First-principles data

At the PET-MAD scaled to r²SCAN, in a cluster expansion on structures that the potential relaxed and DFT didn't level, Na2MgSi (P63/mmc) (pair: Mg Na) (remark: or higher) shows an onset temperature of the fully disordered phase (DFT-scaled ML-potential cluster expansion) of 4000 K.